rutile SnO2 (P42/mnm), (100) surface, 7.2 Å film by PW91 => calculated Eg 1.18 eV; vs observed: bulk SnO2 (rutile, P42/mnm): band gap 3.5 eV
Ti3Pt3GeSi2 (No. 189) by GGA-PBEsol => formation energy -0.95 eV/atom
ZrSnSe4, Ga substituting for Sn (GaSn) in a sheet, site fraction 1/6 by GGA-PBEsol => work function Φ 5.95 eV
Cu3Au-type MnZn3, (111)-oriented surface, 8.8 Å thick by optB86b-vdW (remark: not the ground state) => density of electronic states g(E) within roughly 0.2 eV on either side of the Fermi level 0.626 states/eV per atom, largest local spin magnetic moment μ_spin 3.534 μB
CrSiTe3, sheet by r²SCAN => ionization potential (IP) 5.25 eV
NaLiNb2O6 (No. 146), neutral Na on the Nb site (NaNb) (site 2 of 2), supercell size: 40 atoms by LDA => average nearest-neighbor outward relaxation at the defect site 0.218 Å, largest host-atom relaxation distance 0.416 Å
4Hb-TaSe2, sheet, thickness of 2 layers by r²SCAN (remark: doubtful) => work function Φ 5.53 eV
Na2Bi2S3Te (No. 8) by PET-MAD-S 1.6 (machine-learned potential) => average volume per atom 26.1 A^3/atom
In4SbP3 (P-43m) by PBE+D3 => formation energy -0.18 eV/atom
NbWS2Se2 (No. 187), Mo substituting for W (MoW), site fraction 1/4 by PBE+D3(BJ) => lattice parameter a 3.275 Å, cell length c 12.39 Å, ⟨dNN⟩ (dopant site, 6-fold coordination) 2.436 Å, ΔV_atom/V_atom -0.059 %
CsPbI2Br perovskite (No. 123) by GGA-PBE => hole effective mass mh* harmonically averaged over directions 0.162 m0
MnNiP (Pnma), (010) surface, 5.2 Å film by LDA (remark: doubtful: it includes the strain energy of another functional's geometry) => surface energy 2.27 J/m2